DFT results

With DFT-r2SCAN, we obtain for Ca$_{2}$Ni$_{3}$AlP$_{4}$ (P-4m2) an abs(C$_{Q}$) for Al of 1.12 MHz and a highest NQR transition frequency for Al of 0.337 MHz.
With DFT-r2SCAN, we obtain for MgPt$_{4}$Ga$_{2}$Al (R-3m) an abs(C$_{Q}$) for Ga of 31.1 MHz, a highest NQR transition frequency for Ga of 15.5 MHz, a V$_{zz}$(Al) of -1.50 ×10²¹ V/m², an Al-site field-gradient asymmetry parameter of 0.00, an abs(C$_{Q}$) for Al of 5.30 MHz and a highest NQR transition frequency for Al of 1.59 MHz.
With DFT-r2SCAN, we obtain for Cs$_{3}$Pb$_{2}$PaO$_{6}$ (P-3m1) an abs(C$_{Q}$) for O of 3.53 MHz and a highest NQR transition frequency for O of 1.06 MHz.
With DFT-r2SCAN, we obtain for AcCuAsH (P3m1) an abs(C$_{Q}$) for H of 0.0052 MHz and a highest NQR transition frequency for H of 0.0039 MHz.